PBEsol gives tetragonal Ti4Ru5Sn (P4/mmm, No. 123) a lowest optical phonon at the zone centre (negative if imaginary) of 66.52 cm⁻¹.

RS-DDH gives the Hg_Al defect in langasite-type Ca3Al3Si2NbO14 (sublattice concentration 1/6) a theoretical widest gap near the Fermi level of 3.424 eV, a theoretical gap between filled and empty levels of 2.618 eV, a net spin moment of the cell of 1 μB and a largest spin moment on one atom of 0.273 μB.

PBEsol gives a film, in (100) orientation, of Zr2PtSi2Ge (around 8 Å in thickness, indices relative to the ordered structure's axes, outermost Ge exchanged for Ti) a mean distance to the nearest neighbour of 2.546 Å, a height between the outermost atoms of 6.468 Å and a distance from a replaced site to the nearest atom of the rest of the film of 2.548 Å.

r2SCAN+rVV10 gives a sheet of Bi2Sb4S4Te5 (Cm) (1 layer) an energy of formation of -0.20 eV per atom.

HSE06 predicts that the Ca_Te defect in paratellurite (TeO2) (sublattice concentration 1/8) has a theoretical widest gap near the Fermi level of 2.953 eV and a theoretical gap between filled and empty levels of 2.953 eV. In experiments on undoped TeO2 (P41212), the optical gap is 3.5 eV.

PBEsol predicts that orthorhombic Rb2NaBi (Cmcm, No. 63) has a volume of 42.4 Å³ per atom.

HSE06 gives rhombohedral RuNiCu2 (11-20) (R3m, No. 160) (5.1 Å thin film) (remark: doubtful: the cells may be in different spin or electronic states, so their differences needn't come from the stated change) a density of states within about 0.2 eV of the Fermi level of 0.374 states/eV per atom.

PBEsol predicts that orthorhombic Sc3Te4 (Pbam, No. 55) has a density of states within about 0.4 eV of the Fermi level of 0.402 states/eV per atom.